With r²SCAN, we obtain for quartz-type AlAsO4 (remark: signs depend on the cell's orientation) a piezoelectric stress coefficient (e11) of 0.19 C/m² and a piezoelectric stress coefficient (e14) of 0.10 C/m².

With r2SCAN and HSE06, we obtain for monoclinic Mn(IO3)2 (P2_1) (remark: signs depend on the cell's orientation) a piezoelectric stress coefficient (e14) of 0.08 C/m², a piezoelectric stress coefficient (e16) of 0.66 C/m², a piezoelectric stress coefficient (e21) of 0.63 C/m², a piezoelectric stress coefficient (e22) of 0.91 C/m², a piezoelectric stress coefficient (e23) of 0.74 C/m² and a piezoelectric stress coefficient (e25) of 0.07 C/m².

Calculations on Mg2MnN3 (Cmc21) with r2SCAN and HSE06 (remark: signs depend on the cell's orientation) yield a piezoelectric stress coefficient (e15) of 0.21 C/m², a piezoelectric stress coefficient (e24) of 0.11 C/m², a piezoelectric stress coefficient (e31) of 0.74 C/m², a piezoelectric stress coefficient (e32) of 0.85 C/m² and a piezoelectric stress coefficient (e33) of -2.67 C/m².

Calculations on cubic C3H3LiMnO6 (P2_13) with r2SCAN+U+rVV10 and HSE06 (remark: signs depend on the cell's orientation) yield a piezoelectric stress coefficient (e14) of 0.13 C/m².

Calculations on tetragonal Hf2Ni2InBi (I-42d) with r²SCAN (remark: signs depend on the cell's orientation) yield a piezoelectric stress coefficient (e14) of 0.21 C/m² and a piezoelectric stress coefficient (e36) of 0.22 C/m².

With r2SCAN and PBEsol+U, we obtain for defect chalcopyrite MnGa2Se4 (remark: signs depend on the cell's orientation) a piezoelectric stress coefficient (e14) of 0.04 C/m², a piezoelectric stress coefficient (e15) of 0.02 C/m², a piezoelectric stress coefficient (e31) of -0.01 C/m² and a piezoelectric stress coefficient (e36) of 0.11 C/m².

With r²SCAN, we obtain for monoclinic CsNdP4O12 (P2_1) (remark: signs depend on the cell's orientation) a piezoelectric stress coefficient (e34) of -0.03 C/m² and a piezoelectric stress coefficient (e36) of -0.09 C/m².

With r2SCAN+rVV10 and r2SCAN, we obtain for C7H3N2NaO6 (P3121) (remark: signs depend on the cell's orientation) a piezoelectric stress coefficient (e11) of 0.02 C/m² and a piezoelectric stress coefficient (e14) of 0.04 C/m².

With r²SCAN, we obtain for tetragonal YAgSe2 (P-42_1m) (remark: signs depend on the cell's orientation) a piezoelectric stress coefficient (e14) of 0.02 C/m² and a piezoelectric stress coefficient (e36) of -0.45 C/m².

With r2SCAN and HSE06, we obtain for Dy3FeGaS7 (P63) (remark: signs depend on the cell's orientation) a piezoelectric stress coefficient (e14) of 0.00 C/m², a piezoelectric stress coefficient (e15) of -0.15 C/m², a piezoelectric stress coefficient (e31) of 0.00 C/m² and a piezoelectric stress coefficient (e33) of 1.00 C/m².

Calculations on triclinic PtSi3P2 (P1) with r²SCAN (remark: signs depend on the cell's orientation) yield a piezoelectric stress coefficient (e21) of 0.08 C/m², a piezoelectric stress coefficient (e22) of -0.30 C/m², a piezoelectric stress coefficient (e23) of 0.10 C/m², a piezoelectric stress coefficient (e24) of 0.07 C/m², a piezoelectric stress coefficient (e25) of 0.01 C/m² and a piezoelectric stress coefficient (e26) of 0.05 C/m².

Calculations on monoclinic InAlSnF6 (Cm) with r2SCAN+rVV10 and r2SCAN (remark: signs depend on the cell's orientation) yield a piezoelectric stress coefficient (e31) of -0.34 C/m², a piezoelectric stress coefficient (e32) of -0.35 C/m², a piezoelectric stress coefficient (e33) of -0.44 C/m² and a piezoelectric stress coefficient (e35) of 0.11 C/m².

With r²SCAN, we obtain for triclinic Ba4Ti11O26 (P1) (remark: signs depend on the cell's orientation) a piezoelectric stress coefficient (e21) of -0.72 C/m², a piezoelectric stress coefficient (e22) of 0.08 C/m², a piezoelectric stress coefficient (e23) of -0.05 C/m², a piezoelectric stress coefficient (e24) of -0.30 C/m², a piezoelectric stress coefficient (e25) of -0.01 C/m² and a piezoelectric stress coefficient (e26) of -0.02 C/m².

Calculations on AgIn3Se5 (P1) with r2SCAN+rVV10 and r2SCAN (remark: signs depend on the cell's orientation) yield a piezoelectric stress coefficient (e31) of 0.04 C/m², a piezoelectric stress coefficient (e32) of 0.06 C/m², a piezoelectric stress coefficient (e33) of 0.05 C/m², a piezoelectric stress coefficient (e34) of -0.01 C/m², a piezoelectric stress coefficient (e35) of -0.19 C/m² and a piezoelectric stress coefficient (e36) of -0.13 C/m².

With r2SCAN+rVV10 and r2SCAN, we obtain for triclinic BaAg2SnSe3S (P1) (remark: signs depend on the cell's orientation) a piezoelectric stress coefficient (e31) of 0.08 C/m², a piezoelectric stress coefficient (e32) of -0.05 C/m², a piezoelectric stress coefficient (e33) of 0.09 C/m², a piezoelectric stress coefficient (e34) of -0.07 C/m², a piezoelectric stress coefficient (e35) of -0.02 C/m² and a piezoelectric stress coefficient (e36) of 0.00 C/m².

Calculations on monoclinic Al3AsSe3 (Cm) with r2SCAN+rVV10 and r2SCAN (remark: signs depend on the cell's orientation) yield a piezoelectric stress coefficient (e31) of 0.07 C/m², a piezoelectric stress coefficient (e32) of 0.05 C/m², a piezoelectric stress coefficient (e33) of 0.05 C/m² and a piezoelectric stress coefficient (e35) of -0.06 C/m².